Simulation summary

| Crystal | Space group | Functional | Result |
|---|---|---|---|
| Al₂Cu₅Ni | Pbam | r²SCAN | mean atomic volume 11.9 A^3/atom |
| C7H14Ag2N4S2 | P-1 | r2SCAN+rVV10 shifted to the HSE06 gap | direct-transition absorption onset at α = 1 × 10⁴ cm⁻¹ 4.76 eV; computed absorption threshold measured from the band-gap energy 0.52 eV; direct-transition absorption onset at α = 10 × 10⁴ cm⁻¹ 5.31 eV; absorption coefficient at 589 nm from direct transitions 0.00 per μm; limiting efficiency of a 0.5-micrometre-thick solar cell based on the direct absorption spectrum 0.0 % |
| Sn₂Ti₈V | Immm | r²SCAN | electron occupation of the 3d subshell per titanium atom 3.0; occupied Ti 3d band center relative to the Fermi level -1.33 eV; electron occupation of the 3d subshell per vanadium atom 4.0; occupied V 3d band center relative to the Fermi level -1.54 eV; electron occupation of the 5s subshell per tin atom 1.4; occupied Sn 5s band center relative to the Fermi level -8.28 eV |
| Au₂NiTe₂ | Ibam | r²SCAN | N(E_F) including spin-orbit coupling 0.61 per eV per atom |
| LaRuSn | C2/m | r²SCAN | Re(ε) at 633 nm 4.6; absorptive part ε_2 of the complex permittivity for 633 nm light 22 |
| Ce₂Cs₃PuSe₆ | C2/m | HSE | computed E_g (direct) 2.66 eV |
| MnO₆PuZn₂ | C2/c | r2SCAN+U | mean atomic volume 12.4 A^3/atom |
| Cm₂PoO₂ | I4/mmm | r2SCAN shifted to the HSE06 gap | RI (long-wavelength limit) 2.83; high-frequency dielectric constant 8.03; index of refraction at 589 nm 3.25; long-wavelength Δn 0.292; 589 nm birefringence 0.560; direct-transition absorption onset at α = 1 × 10⁴ cm⁻¹ 1.88 eV |
| AsBaH₂Sc | Cmcm | r²SCAN | avg. Bader vol. (Ba) 25.9 Å³; avg. Bader vol. (Sc) 11.3 Å³; avg. Bader vol. (As) 35.2 Å³; avg. Bader vol. (H) 10.8 Å³ |
| InP₂Se₃Y₆ | C2/m | r²SCAN | shortest Y–P distance 2.78 Å; shortest Y–Se distance 2.86 Å; shortest Y–In distance 2.96 Å |
| MoCo2Rh | Amm2 | r²SCAN | electron occupation of the 4d subshell per molybdenum atom 5.3; occupied Mo 4d band center relative to the Fermi level -3.18 eV; electron occupation of the 3d subshell per cobalt atom 7.7; occupied Co 3d band center relative to the Fermi level -2.38 eV; electron occupation of the 4d subshell per rhodium atom 8.2; occupied Rh 4d band center relative to the Fermi level -3.51 eV |
| Ag₂RbSbSe₄ | I-42m | r2SCAN+rVV10 | shortest Sb–Se distance 2.50 Å; shortest Ag–Se distance 2.71 Å; shortest Rb–Se distance 3.37 Å |